Simulation summary

When SrBi4O6Br2 [I4/mmm] is calculated with DFT-PBEsol (remark: doubtful: it includes the strain energy of another functional's geometry), the ΔHf is -1.5 eV atom⁻¹.

We ran SCAN+rVV10 on hexagonal gallium monophosphide and found that its mh* (harmonic average over directions) is 0.274 m₀. Measurements on GaP (F-43m) find a hole mass of 0.67 m_e (300 K).

When Sc2GeSe [Fmmm] is calculated with DFT-r2SCAN, the DOS within ~0.4 eV of EF is 0.185 states/eV per atom and the relative energy E_rel (reference: Pmmn ordering) is -5.411 meV atom⁻¹.

We ran DFT-PBEsol on FeRuGa [#38] and found that its volume is 12 Å^3/atom.

When MgAgCd2Te4 [Ama2] is calculated with r2SCAN+SOC (remark: doubtful: it includes the strain energy of another functional's geometry), the ΔHf is -0.5 eV atom⁻¹.

We ran WC on TaPb2 [Fddd] and found that its DOS within ~0.4 eV of EF is 0.543 states/eV per atom.

We ran DFT-PBEsol on TiFe2Ga [#225] (+1.5% biaxial strain in the (001) plane) and found that its magnetization M is 0.2 Bohr magnetons per atom.

We ran DFT-HSE06 on K2ZrBr5Cl [I4mm] (on the lattice of Rb2ZrBr5Cl) and found that its mean nearest-neighbour distance is 2.852 Å and its average K-site bond length (12 nearest neighbors) is 3.834 Å.